We ran r²SCAN on the complex stacking fault on (1 1 1) with displacement vector 1/6[1 1 -2] in L12 Al3Lu (remark: not checked against measurements) and found that its stacking fault energy is 0.622 J/m².
When the intrinsic stacking fault on (1 1 1) with displacement vector 1/6[1 1 -2] in fcc Ir is calculated with RPBE (remark: not checked against measurements), the stacking fault energy is 0.359 J/m².